crystal  symmetry  method  electron–hole binding energy of the lowest direct excitonic state [eV]  lowest optically allowed excitonic transition energy [eV]  E_onset (α = 10 μm⁻¹) [eV]  R at 589 nm [%]  589 nm refractive index
Y2ScGaO6  R-3  G0W0+BSE  0.805  6.151  6.112  11.71  2.041